Computed values

orthorhombic VTi2CN2 [Immm, orthorhombic] / PET-OMat-S (machine-learned potential) / G_VRH: 169.3 GPa / aggregate Young's modulus Y (VRH): 421.3 GPa / Poisson's ratio ν_H in the Hill approximation: 0.244 / polycrystalline longitudinal sound velocity: 9.586 km/s / transverse wave speed c_T in a polycrystalline solid: 5.578 km/s / Debye temperature (elastic): 870.0 K